DFT results

Q: What does vdW-DF2 give for CoNi4Si10 in No. 12?
A: The ΔHf is -0.1 eV per atom.

Task: estimate the PBE result for ZrRu2 in No. 194 (remark: doubtful: it includes the strain energy of another functional's geometry).
Answer: ΔHf -0.4 eV per atom